orthorhombic Mg6 O8 Ta1 (Cmme) by r²SCAN => density ρ 4.91 g/cc, E_hull (compound itself excluded from the hull) 73 meV/atom, cohesive energy per atom 5.64 eV atom⁻¹
rhombohedral trivanadium heptoxide (R3m) by r2SCAN+U => density ρ 1.32 g/cc, E_hull (compound itself excluded from the hull) 78 meV/atom [expt.: V3O7 (C2/c): density 3.46 g/cm³ (single crystal, macroscopic density)]